DFT results

[r2SCAN] PdSn3 on c-BN(110): interface energy = 3.41 J/m²
[r2SCAN] MoNi3 contact on 4H-SiC (000-1): interface energy = 1.55 J/m²
[r2SCAN] Ga contact on Ge (111): interface energy = 0.56 J/m²
[r2SCAN] Hf2Ga3 contact on GaAs (110): interface energy = 0.85 J/m²
[r2SCAN] PtIn2 contact on InGaP2 (110): interface energy = 0.81 J/m²
[r2SCAN] Ni2Ge contact on diamond (001): interface energy = 3.59 J/m²
[r2SCAN] Ir on AlGaSb2(001): interface energy = 0.12 J/m²
[r2SCAN] CoSi2 on Si(110), with segregated Ir: interface energy = 0.45 J/m²
[r2SCAN] Be4B contact on 3C-SiC (001): interface energy = 2.15 J/m²
[r2SCAN] ErSi on Ga2AsP(001): interface energy = -0.84 J/m²
[r2SCAN] Ta contact on AlGaN2 (0001): interface energy = -0.74 J/m²
[r2SCAN] Hf2Pd on 3C-SiC(001): interface energy = 0.96 J/m²
[r2SCAN] YCu2 contact on F-terminated diamond (111): interface energy = -4.86 J/m²
[r2SCAN] ScPd2Ga on ZnO(000-1): interface energy = -3.11 J/m²
[r2SCAN] Sr5Si3 contact on Ge (001): interface energy = -0.42 J/m²
[r2SCAN] TaAl3 on AlGaN2(10-10): interface energy = 1.67 J/m²